Computed values

OH-terminated amorphous HfO<sub>2</sub> (6.7 OH nm⁻²), reaction OH* + Hthd → thd* + H2O (Hthd = 2,2,6,6-tetramethyl-3,5-heptanedione (enol)), 2.39 nm² cell by r²SCAN+rVV10 (remark: one patch of a glass that a learned potential made; other bonds change too) -> length of the new Hf-O bond in the product 2.12 Å